Computed values

r²SCAN ΔSCF on r²SCAN+rVV10 geometries predicts that a Hf atom (bonded to 4 I, and to Co and 3 Si of the surface) of intact adsorbed HfI4 on bare CoSi2(111), ending in a Si-Co-Si trilayer (coverage 0.91 per nm²) (remark: its lab check passed, but had no case like this; its calibration, in a metal, may not carry over; at best metastable, as a reacted form is lower; less sure for a transition metal in a compound) has a Hf 4f7/2 core-level binding energy (CLBE, Fermi-level reference, aligned to one measured peak) of 15.86 eV.
r²SCAN ΔSCF on r²SCAN+rVV10 geometries gives a surface Hf atom (bonded to 6 O, and to N of the adsorbate; 1.8 Å below the adsorbate-free surface's top heavy atom; one of 2 alike) beside the adsorbed product of the step O-H* + Ga(NMe2)3 → O-Ga(NMe2)2* + HNMe2 on hydroxyl-covered monoclinic HfO2(-111) with OH densities of 2.3 nm⁻² (terminal) and 2.3 nm⁻² (bridging) (adsorbed at a surface density of 0.76 × 10¹⁴ per cm²) (remark: its lab check passed, but had no case like this; its calibration, in a metal, may not carry over; the product may have lower forms; less sure for a transition metal in a compound) an E_B(Hf 4f7/2) (adsorbate-free surface E_vac = 0, calibrated to one experimental line) of 21.42 eV.
PBEsol ΔSCF on r²SCAN+rVV10 geometries predicts that a Hf atom (in C6H17HfN2O; bonded to O and 2 N, and to 3 O of the surface) of the adsorbed product of the step O-Hf(NEtMe)3* + H2O → O-Hf(NEtMe)2(OH)* + HNEtMe (earlier: Hf(NEtMe)4 binds at O-H and loses NEtMe as HNEtMe) on amorphous InGaZnO4 surface at a coverage of 6.9 OH per nm² (adsorbed at a surface density of 0.86 × 10¹⁴ per cm²) (remark: its lab check passed, but had no case like this; one small patch, and a learned potential made the glass; the surface is metastable, as it has a lower form; its calibration, in a metal, may not carry over; the product may have lower forms; less sure for a transition metal in a compound) has an E_B(Hf 4f7/2) (adsorbate-free surface E_vac = 0, calibrated to one experimental line) of 20.10 eV.
r²SCAN ΔSCF on r²SCAN+rVV10 geometries predicts that a Hf atom (in C4H13HfN2O; bonded to O and 2 N, and to 3 O of the surface) of the adsorbed product of the step O-Hf(NMe2)3* + H2O → O-Hf(NMe2)2(OH)* + HNMe2 (earlier: Hf(NMe2)4 binds at O-H and loses NMe2 as HNMe2) on (0001)-oriented hexagonal La2O3 with a hydroxylated surface carrying 10.0 OH sites per nm² (adsorbed at a surface density of 0.83 × 10¹⁴ per cm²) (remark: its lab check passed, but had no case like this; one of several forms of this termination; the surface is metastable, as it has a lower form; its calibration, in a metal, may not carry over; the product may have lower forms; a little less sure, as it converged slowly; less sure for a transition metal in a compound) has an E_B(Hf 4f7/2) (adsorbate-free surface E_vac = 0, calibrated to one experimental line) of 18.88 eV.
HSE06 ΔSCF on r²SCAN+rVV10 geometries predicts that a Hf atom (bonded to 4 I, and to 2 O of the surface) of intact adsorbed HfI4 on hydroxylated monoclinic ZrO2(-111), with 4.5 bridging OH per nm² (coverage 0.75 per nm²) (remark: its lab check passed, but had no case like this; its calibration, in a metal, may not carry over; a bond of the surface opens; less sure for a transition metal in a compound) has an E_B(Hf 4f7/2) (adsorbate-free surface E_vac = 0, calibrated to one experimental line) of 21.36 eV.
r²SCAN ΔSCF on r²SCAN+rVV10 geometries gives a Hf atom (in Cl3Hf; bonded to 3 Cl, and to 2 O and W of the surface) of the adsorbed product of the step HfCl4 → HfCl3* + Cl* on p(2×1)-O/W(110) (0.5 ML, threefold hollow) (adsorbed at a surface density of 0.88 × 10¹⁴ per cm²) (remark: its lab check passed, but had no case like this; its calibration, in a metal, may not carry over; the product may have lower forms; less sure for a transition metal in a compound) a Hf 4f7/2 core-level binding energy (CLBE, Fermi-level reference, aligned to one measured peak) of 16.39 eV.